[r2SCAN on HSE06 geometries] m-ZrO2, Cl-for-O substitution neighboring a Ta-for-Zr substitution (Cl_O–Ta_Zr), charge +1, spin 1/2, on the O site with 3 Zr at a mean 2.09 Å, about C1 symmetry, nucleus: Zr with 7 O at 2.05 to 2.26 Å, 3.49 Å from the atom with the most spin (remark: not checked against measurements): quadrupole coupling eQVzz/h of ⁹¹Zr = -21.8 MHz
[r2SCAN] amorphous oxide with a metal composition of In:Ga:Zn = 5:1:6, O atom (bonded to 1 In and 3 Zn; 3.55 Å from the defect) at an O vacancy (charge 0; the missing O was bonded to 3 In and 1 Zn; nearest metals Zn at 1.6 Å, In at 2.1 Å, In at 2.3 Å, In at 2.8 Å and In at 2.9 Å) (remark: such values missed their lab check; a learned potential made the glass): quadrupole coupling C_Q of ¹⁷O = -1.73 MHz, field-gradient asymmetry η = 0.74
[r2SCAN] amorphous oxide with a metal composition of In:Ga:Zn = 3:2:1, O atom (bonded to 1 In and 2 Ga; 3.54 Å from the defect) at interstitial H (charge +1; as a hydroxyl; nearest metals Ga at 2.4 Å, In at 2.6 Å, Ga at 2.7 Å, Ga at 3.1 Å and Ga at 3.2 Å) (remark: such values missed their lab check; a learned potential made the glass; includes a lasting rearrangement of the glass): quadrupole coupling C_Q of ¹⁷O = 5.50 MHz, field-gradient asymmetry η = 0.43
[r2SCAN+rVV10] O vacancy near where Al2O3 meets the cation-terminated (001) face of In0.5Ga0.5As, 2.0 Å into the amorphous Al2O3 from interface 1, the upper cation-terminated (001) face of In0.5Ga0.5As against Al2O3, total charge 0, reaction: the O vacancy + H2 → 2 H on its cations (remark: one path at one site in one model; not checked against measurements): energy of the initial state relative to the neutral site alone and H2 in the gas = -0.11 eV, energy of the transition state relative to the neutral site alone and H2 in the gas = 0.57 eV, energy of the final state relative to the neutral site alone and H2 in the gas = -1.20 eV
[CCSD(T)//ωB97X-D3(BJ)] gaseous Si(tBu)F3, name: (tert-butyl)trifluorosilane (remark: not checked against measurements): vertical ionization energy = 11.10 eV, adiabatic ionization energy = 10.01 eV
[LC-ωPBE-D3(BJ)/SMD//B3LYP-D4 with no outer waters] aqueous conversion of [La(C2H4NO2)2(H2O)5]⁺ (capped square antiprismatic, singlet, ligand bound by 2 amine N and 2 carboxyl O) to [La(C2H4NO2)2(H2O)6]⁺ (capped square antiprismatic, singlet, ligand bound by 1 amine N and 2 carboxyl O), balanced by liquid water; ligand, in any protonation state: glycinate (remark: not checked against measurements): standard Gibbs energy change at 25 °C = 21.0 kJ/mol
[ωB97M-V//ωB97X-D3(BJ)] gaseous HfCl2(hmds), name: (bis(trimethylsilyl)amido)dichlorohafnium (remark: not checked against measurements): adiabatic ionization energy (the cation is rearranged) = 5.43 eV
[r2SCAN with HSE06 band edges] inverse spinel Zn2SnO4 (P4_122), Al-for-Sn substitution (Al_Sn) (remark: may be too deep; the carriers may be the host's own; a charge may not be stable; the host's gap may be too narrow; the carriers probably lie mostly on the host's atoms; this method missed its lab check): transition level above valence band (+1/0) = 0.53 eV, transition level below conduction band (+1/0) = 2.74 eV
[r2SCAN] wurtzite AlN (P63mc), O on N's site next to Zn on Al's site, charge 0: Bader charge of Al (mean over 3 atoms 2.4 Å from the defect's centre) = 2.43 e, Bader charge of N (mean over 3 atoms 2.5 Å from the defect's centre) = -2.23 e, Bader charge of Al (mean over 2 atoms 3.3 Å from the defect's centre) = 2.41 e, Bader charge of N (mean over 2 atoms 3.6 Å from the defect's centre) = -2.41 e, Bader charge of Al (mean over 2 atoms 3.7 Å from the defect's centre) = 2.41 e, Bader charge of N (mean over 2 atoms 3.9 Å from the defect's centre) = -2.41 e
[PBEsol] Ge(111), with one H on each top Ge atom, band of the symmetric Mo-O stretch of O bonded to Mo (one mode per cell) at the reacting site after the step Ge-H* + MoO2Cl2 → Ge-MoO2Cl* + HCl, 1.2 nm² cell (remark: the product may have lower forms): harmonic wavenumber = 992 cm-1
[HSE06] wurtzite GaN (P6_3mc), Au-for-Ga substitution (Au_Ga), charge -1, spin 1/2, about C3v symmetry, nucleus: Ga with 4 N at 1.88 to 1.96 Å, 3.21 Å from the atom with the most spin, mean of 6 alike (remark: the isotropic part lacks core polarization): isotropic ⁶⁹Ga hyperfine coupling a = -4.67 MHz, axial ⁶⁹Ga hyperfine coupling b (A∥ = a + 2b) = 0.36 MHz
[r2SCAN+rVV10] α-cristobalite SiO2(101) surface with 4.9 single silanol groups per nm², C atom (in a molecule with no bond to the surface; bonded to 3 H and O; one of 3 alike) of intact adsorbed PO(OMe)3, surface concentration Γ = 0.61 nm⁻²: bond length C-H = 1.09 Å, bond length C-O = 1.44 Å, height above the adsorbate-free surface's top heavy atom = 2.8 Å